First-principles data

* individual Mg atom on the (111) surface of Rh: transition-state theory on PBEsol (remark: the same calculation in r2SCAN+rVV10 missed its lab check on barriers) hopping rate per path in the easiest direction at 25 °C 1e+11 s⁻¹
* cubic ruthenium aluminide (Pm-3m), molybdenum on a ruthenium site at an antiphase domain boundary lying on (110), shift vector 1/2[1-11], laterally offset from the ideal fault structure: r2SCAN relaxation volume far from the fault 5.0 Å^3
* alpha-cristobalite SiO2 (101) surface carrying 4.9 × 10¹⁴ single silanols/cm², band of the antisymmetric deformation of CH3 bonded to O (6 modes per cell) at the reacting site before the step O-Hf(OMe)3* + H2S → O-Hf(OMe)2(SH)* + MeOH (earlier: Hf(OMe)4 monomer binds at O-H and loses OMe as MeOH), A_cell = 1.6 nm²: rev-vdW-DF2 (remark: such values missed their lab check in r2SCAN+rVV10) intensity-weighted harmonic frequency ΣI_iω_i/ΣI_i 1442 cm⁻¹
* surface-fluorinated rutile-type SnO2(110) with an areal F density of 9.3 nm⁻², reaction Sn(CF3COO)3* + F* + CF3COOH(g) → Sn(CF3COO)4* + HF(g) at a top Sn atom (originally bonded to 5 O and 1 F), A = 1.29 nm² per surface cell: r²SCAN+rVV10 (remark: not checked against measurements; a state may be metastable; sensitive to the slab's thickness) reaction energy of the ligand's uptake 1.30 eV
* gas-phase dissociation LaEt3 → LaEt2 + C2H5: B2GP-PLYP-D3(BJ)//ωB97X-D3(BJ) (remark: not checked against measurements) BDE at 0 K 2.68 eV
* Si (Fd-3m), interstitial C at the Frank partial of vacancy type, Burgers vector 1/3⟨111⟩, line along ⟨110⟩, fault plane (111), core structure: 5/7 ring, with every atom fourfold, one defect per 15.4 Å of line: r2SCAN shortest bond length of C at the dislocation core in the 0 charge state 1.89 angstrom, Löwdin Q(C), core site, charge state 0 -0.89 e, distance from the dislocation core center to the most stable site, q = 0 0.9 angstrom, excess Voronoi volume of its most stable site in the clean dislocation core, for charge state 0 0.8 %
* wurtzite-phase AlN(0001) layer between two platinum (111) contacts held at the same potential, 8 cation planes thick, fcc Pt strained to fit the film, single domain, with 1/3 F added for each outermost cation at its top interface, polarized toward the top interface: r²SCAN+rVV10 (remark: not checked against measurements; an electrode reconstructed) Ez in the film (+z along the out-of-plane polarization) -3.4 MV/cm
* C (Fd-3m), Mo on C's site, charge -1, spin 1/2, about D2d symmetry, nucleus: C with 4 C at 1.52 to 1.55 Å, 3.93 Å from the atom with the most spin, mean of 4 alike: r²SCAN on HSE06 geometries ∫(ρ↑ − ρ↓) dV over the atom's Voronoi cell 0.005 electrons
* reaction Ti(CH3)2Cp2* → Ti(CH3)Cp2* + CH3* on Si-terminated C54-TiSi2(111) precovered with 5.5 I per nm², lateral cell area: 1.82 nm²: harmonic transition-state theory on rev-vdW-DF2 (remark: this method missed its lab check on clean surfaces' barriers; any barrier to entering the layer is left out; no saddle, and the path may rise further; may be too fast, as any rise to the separated fragments isn't counted) common logarithm of the reaction probability per surface collision from the gas phase at 300 °C, layer blocking not included -2.6
* a-In-Ga-O (cation ratio In:Ga = 3:1), O atom (bonded to 3 In and 1 Ga; 3.74 Å from the defect) at an O vacancy holding two H (charge +2; as one H on metal and a hydroxyl; the missing O was bonded to 3 In and 1 Ga; nearest metals Ga at 2.0 Å, In at 2.1 Å, In at 2.2 Å, In at 2.4 Å and In at 3.6 Å): r2SCAN (remark: not checked against measurements; a learned potential made the glass; without the cell's charged background, about 0.2 eV higher per unit of positive charge; with the core hole its sign may differ) initial-state O 1s core-level binding energy shift relative to the O average in the defect-free film -0.16 eV, ΔEB(O 1s, initial state) with respect to the same site in the defect-free cell 0.05 eV
* bare rutile TiO2(110), reaction Ti* + GeCl4(g) → [1 Ge in Ti's place]* + TiCl4(g) at a top Ti atom (originally bonded to 5 O), 1.15 nm² cell: r²SCAN+rVV10 (remark: not checked against measurements; sensitive to the slab's thickness) energy of reaction for the conversion 0.94 eV
* B1 magnesium oxide, Al incorporated on the Mg sublattice adjacent to Sc incorporated on the Mg sublattice (Al_Mg–Sc_Mg), charge +1, spin 1/2, about C2v symmetry, nucleus: O with 5 Mg at 2.03 to 2.12 Å and 1 Sc at 2.20 Å, 2.2 Å from the atom with the most spin, mean of 2 alike: HSE06 a_iso(¹⁷O) -9.85 MHz, uniaxial hyperfine constant b of the oxygen-17 nucleus (A∥ = a + 2b) -4.62 MHz, ¹⁷O NQCC -0.61 MHz, asymmetry parameter of the electric-field-gradient (EFG) tensor 0.24, ∫(ρ↑ − ρ↓) dV over the atom's Voronoi cell 0.043 electrons, s-projected spin magnetization within the atom's PAW sphere 0.001 electrons
* gaseous YCl3(PMe3)⁺, doublet, cation of: trichloro(trimethylphosphine)yttrium: ωB97X-D3(BJ) Hirshfeld partial charge on yttrium 0.86 e, net charge on each Cl atom from Hirshfeld population analysis -0.22 e, net Hirshfeld charge on the coordinated trimethylphosphine 0.82 e, Hirshfeld spin population ρ_spin(Y) 0.05, Hirshfeld spin population per Cl atom 0.06, trimethylphosphine ligand spin population (Hirshfeld analysis) 0.78
* Si–Si cleavage through NH3-assisted water attack on SiH(OH)2-SiH3 (a molecular model of silicon) in aqueous solution, 3 additional explicit water molecules, 1 M etchant, associative pathway, not the lowest path found: LC-ωPBE-D3(BJ)/SMD//B3LYP-D4 (remark: this method missed its lab check) activation free energy at 25 °C (largest rise from the reactants or any earlier minimum) 62.8 kJ/mol
* wurtzite zinc oxide, Al incorporated on the Zn sublattice adjacent to a Zn-site vacancy (Al_Zn–V_Zn), charge -1, C1 symmetry, local vibrational mode: the 7th highest of 7 found about its light atoms, in a phonon gap: r2SCAN (remark: the defect has a further local mode, which wasn't calculated) tilt of the defect Al atom's oscillation direction away from the c-axis 28 degrees
* gas-phase complex formed between TaBr5 and (CH3)2NNH2 before protolysis releases HBr and leaves Ta(CH3N(CH3)NH)Br4, multiplicity = 1: ωB97X-D3(BJ) S_rel (298 K, 1 bar, separated reactants as zero) -176.4 J/(mol K), overall charge on the first reactant's atoms by Hirshfeld (stockholder) partitioning -0.22 e
* H2C2O4-mediated scission of the Ti–O bond of the TiO2 cluster model Ti(OH)3-OTi(OH)3 in water, pathway with the entering group first bound to the metal, at 1 M etchant with 3 more explicit waters: ωB97M-V/SMD//B3LYP-D4 (remark: this method missed its lab check; the metal has fewer neighbors than in many solids, so may react far more easily than its film; the metal may hold too few waters; ωB97M-V's barriers on metals are below measured ones; forms with a further bridge, which can be much lower, were left out) activation free energy at 25 °C (largest rise from the reactants or any earlier minimum) 51.0 kJ/mol, log₁₀(k_TST/s⁻¹) per bond (25 °C, [etchant] = 1 M) 3.9
* hydroxylated α-Al2O3(0001) (15.3 bridging OH/nm²), band of the O-H stretch of hydrogen-bonded OH bonded to two Al and Ti (the lower in wavenumber of 2 such; one mode per cell) at the reacting site after the step O-SiMe3* + TiCl4 → O-TiCl3* + SiMe3Cl (earlier: SiMe3(NMe2) binds at O-H and loses NMe2 as HNMe2), A_cell = 1.4 nm²: rev-vdW-DF2 (remark: such values missed their lab check in r2SCAN+rVV10; the product may have lower forms) harmonic vibrational frequency 3260 cm⁻¹
* alpha-quartz germanium dioxide, Ge-site vacancy adjacent to H in an interstitial position (V_Ge–H_i), charge 0, C1 symmetry, local vibrational mode: the highest of 4, mainly a stretch of O-H: r2SCAN change in harmonic wavenumber upon deuteration at the defect's H site -995.6 cm⁻¹, harmonic H/D frequency ratio with the defect's H replaced by D 1.373, Δω_harm (¹⁶O → ¹⁸O at an O site 0.97 Å from the defect H) -11.9 cm⁻¹
* zircon-type ZrSiO4, Si-site vacancy (V_Si), spin magnetic moments of 1 and 0 μB in charge states -1 and -2, respectively, metastable in charge state -1: DD-r²SCAN (remark: one charge is never the lowest (negative U); from an extrapolated curve; such barriers missed their lab check, and real ones can be far lower) classical hole-capture energy barrier from the crossing of the configuration-coordinate curves, initial charge -2 0.76 eV
* adsorbed CH2 on the Si-terminated (10-12) surface of NbSi2 at a preadsorbed Si coverage of 11.7 atoms nm⁻², lateral cell area: 1.53 nm²: optB88-vdW//rev-vdW-DF2 (remark: the same calculation in rev-vdW-DF2 missed its lab check on clean surfaces; the layer has a lower arrangement that the search missed) formation energy relative to CH4(g) and H2(g) 0.08 eV, adsorption energy penalty vs. the clean surface (positive = weaker binding) -0.38 eV
* Σ3 (112)[1-10] symmetric tilt grain boundary in fluorite CoSi2 with Mn at the Co site, boundary loaded with 0.96 solute atoms per nm²: PBEsol + Landauer transport (remark: the same calculation in r2SCAN missed its lab check on pure metals' clean boundaries; what a magnetic solute adds depends strongly on the functional; may not be converged) AR_↑ 3.59 fΩ m², RA of the spin-down channel alone 3.47 fΩ m²
* amorphous In-Ga-Zn-O (In:Ga:Zn = 3:1:1), In atom (bonded to 6 O; 3.57 Å from the defect) at an O vacancy (charge 0; the missing O was bonded to 1 In and 2 Ga; nearest metals In at 1.4 Å, Ga at 1.8 Å, Ga at 2.3 Å, In at 3.5 Å and In at 3.5 Å): HSE06 on r²SCAN geometries (remark: such values missed their lab check, which had only other elements; a learned potential made the glass; it may ionize in a larger cell) C_Q(¹¹⁵In) 180 MHz
* COOH adsorbed on F-precovered Ru(0001) with 11.8 F atoms per nm², lateral cell area: 1.02 nm²: r²SCAN+rVV10//rev-vdW-DF2 (remark: the same calculation in rev-vdW-DF2 missed its lab check on clean surfaces) reaction energy to form it from the gases H2O, CH4 and H2 1.92 eV, adsorption energy penalty vs. the clean surface (positive = weaker binding) 0.82 eV
* amorphous In-Ga-Zn-O (In:Ga:Zn = 3:2:1), Zn atom (bonded to 5 O; 3.52 Å from the defect) at an O vacancy holding two H (charge +2; as one H on metal and a hydroxyl; the missing O was bonded to 2 In, 1 Ga and 1 Zn; nearest metals Zn at 1.8 Å, Ga at 1.9 Å, In at 2.8 Å, In at 2.8 Å and In at 3.2 Å): LAK on r²SCAN geometries (remark: such values missed their lab check; a learned potential made the glass; the sign means little, as η is near 1) C_Q(⁶⁷Zn) -11.2 MHz
* hydrolysis of the Si-Si bond in Si(SiH3)F2-SiH3 (a cluster model of silicon) in aqueous solution, 6 additional explicit water molecules, pure water, associative pathway, not the lowest one found: ωB97M-V/C-PCM//B3LYP-D4 (remark: this method missed its lab check) activation free energy at 25 °C (largest rise from the reactants or any earlier minimum) 82.7 kJ/mol
* amorphous InGaZnO4 of low density (5.24 g/cm³), Zn atom (neighbours O at 1.86 and 2.00 Å; H at 1.64 Å; nearest metal Ga at 2.74 Å; 1.59 Å from the defect) at an O vacancy holding one H (charge 0; as H on metal; the missing O was bonded to 2 Ga and 1 Zn; nearest metals Zn at 1.6 Å, Ga at 1.9 Å, Ga at 2.7 Å, Zn at 2.8 Å and Zn at 3.6 Å): r2SCAN (remark: not checked against measurements; a learned potential made the glass; the isotropic part lacks core polarization; this form is never the stable one in HSE06) ⁶⁷Zn Fermi contact coupling constant 1.5 MHz, ⁶⁷Zn hyperfine coupling Axx (smallest-magnitude principal value) -6.0 MHz, intermediate-magnitude ⁶⁷Zn A-tensor principal component -9.0 MHz, ⁶⁷Zn hyperfine principal value (largest in magnitude) 19.5 MHz
* a-In-Zn-O (cation ratio In:Zn = 1:2), In atom (bonded to 4 O; to 6 O without the defect; 2.66 Å from the defect) at an O vacancy with two H 4.3 Å away (charge 0; as two H on metals; the missing O was bonded to 4 In; the metals nearest to the vacant site are In at 2.2 Å, In at 2.7 Å, In at 2.7 Å, In at 2.9 Å and Zn at 3.0 Å): LAK on r²SCAN geometries (remark: such values missed their lab check, which had only other elements; a learned potential made the glass; includes a lasting rearrangement of the glass) C_Q(¹¹⁵In) 223 MHz
* indium cluster (n = 6) on a monolayer MoSe2 support, energetically best arrangement flat on the substrate: r²SCAN+rVV10 d_min(In-In) in the cluster 2.98 angstrom, d_min(Se_surf) 2.81 angstrom, Bader net charge on the supported cluster (positive = electron-deficient) 0.79 e, net Hirshfeld spin moment of the cluster 0.0 Bohr magnetons, metal–support adhesion energy of the whole cluster, with the free cluster held in its adsorbed shape (positive if bound) 2.60 eV
* cubic niobium carbide (Fm-3m), Cr impurity, chemical-potential range limited by precipitation of the pure elements or by vacancies forming spontaneously, without other compounds as competing phases: optB86b-vdW on r²SCAN geometries (remark: the same calculation in r2SCAN missed its lab check; this route is in doubt) Nb-rich equilibrium activation enthalpy of diffusion via V_Nb, with its most stable site as the zero of energy 7.92 eV, activation energy for Nb-vacancy-mediated diffusion at equilibrium under C-rich conditions, referenced to the most stable site 7.79 eV
* C vacancy near the interface of SiO2 on the polar faces of 4H-SiC (model 3), in 4H-SiC, 3.8 Å from Si-face SiO2/4H-SiC(0001) interface 1, site coordinated by 4 Si: HSE06 (remark: one site in one model; this method missed its lab check) vertical (+1 → 0) level relative to the valence band maximum of 4H-SiC 2.07 eV, reorganisation energy released in charge state 0 after vertical charge transition from +1 0.65 eV, vertical (0 → +1) level relative to the valence band maximum of 4H-SiC 0.70 eV, reorganisation energy released in charge state +1 after vertical charge transition from 0 0.72 eV, configuration coordinate displacement ΔQ for the +1/0 transition 2.3 amu^½ Å
* Mg-Ti co-doped wurtzite AlN with 16.7% Mg and 16.7% Ti on the cation sites, uniform switching path through layered-hexagonal, (0001) film, ε_biax = -2%, one quasirandom Al32Mg8Ti8N48 cell: r2SCAN (remark: not checked against measurements) energy barrier to polarisation reversal, ΔEb 415.7 meV per formula unit, energy difference between the reversed and initial states at fixed dopant positions -0.8 meV per formula unit, ferroelectric polarization Ps along c, half of the total reversal 2P_s 134.8 μC/cm2